{"formula": "Sr2ScO3Cl", "sg": "P4/nmm", "xc": "r²SCAN", "formation energy [eV/atom]": -3.33}
{"formula": "monoclinic lead zirconium oxide PbZrO3", "sg": "Cm, monoclinic", "xc": "r²SCAN", "formation energy [eV/atom]": -2.71}